Computed values

When the (10-14) facet of rhombohedral barium manganese iridium oxide (Ba3Mn2IrO9) (R-3m) (terminated by a half-occupied layer of O over Ba, from the bulk band edges) is calculated with r²SCAN, the electron affinity χ is 3.6 eV.
We ran HSE on monoclinic K4Na2Si6O15 (100) (C2/c) (terminated by a half-occupied layer of K over O, from the bulk band edges) and found that its electron affinity χ is 0.1 eV.
When the (10-10) facet of rhombohedral scandium chloride (Sc7Cl12) (R3) (terminated by Cl over Cl, Cl, Sc (out of ScCl), Cl, Sc, Cl, ScCl and Sc, from the bulk band edges) is calculated with r²SCAN, the electron affinity χ is 3.7 eV.
We ran HSE on the (21-30) facet of hexagonal barium tin oxide (BaSn3O4) (P-62c) (terminated by Sn over Sn, 2 O (out of Sn2O2), BaO (out of BaSnO), BaO, Sn, Sn, SnO2 (out of Sn2O2) and 2 O, from the bulk band edges) and found that its electron affinity χ is 2.5 eV.
When HP2-SiS2 (10-1) (terminated by Si over 4 S, from the bulk band edges) is calculated with r²SCAN, the electron affinity χ is 4.0 eV.
We ran r2SCAN+rVV10 on the (10-17) surface of SnSe2 (R-3m) (ending in Se over Sn, from the bulk band edges) and found that its electron affinity χ is 5.6 eV. As measured, SnSe2 (P-3m1) has an electron affinity of 5.18 eV (n-type).
When monoclinic Na2CuV2O4F6·2H2O (001) (P2_1/c) (terminated by H over H and O, from the bulk band edges) is calculated with r²SCAN, the electron affinity χ is 4.5 eV.
When tetragonal CuGaGeTe4 (101) (I-4) (terminated by Te over Ge, from the bulk band edges) is calculated with HSE, the electron affinity χ is 4.8 eV.
We ran HSE on the (010) facet of orthorhombic bismuth indium oxide (BiInO3) (Pnma) (terminated by a half-occupied layer of BiO over O, from the bulk band edges) and found that its electron affinity χ is 1.8 eV.
We ran HSE on the (11-23) facet of YAB (YAl3(BO3)4) (terminated by 2 O (out of 3 O) over B, Al (out of Al2BO), a half-occupied layer of O, a half-occupied layer of O, Al, a half-occupied layer of B, O (out of YO), a half-occupied layer of O and 3 O, from the bulk band edges) and found that its electron affinity χ is 1.2 eV.
We ran r²SCAN on the (0001) surface of CaSiTeO6 (P312) (ending in half a plane of Ca over 3 O, from the bulk band edges) and found that its electron affinity χ is 0.8 eV.
We ran r2SCAN+rVV10 on the (101) facet of tetragonal magnesium cadmium tin phosphide (MgCdSn2P4) (I-4) (terminated by a half-occupied layer of P over Cd, P and Sn, from the bulk band edges) and found that its electron affinity χ is 3.8 eV.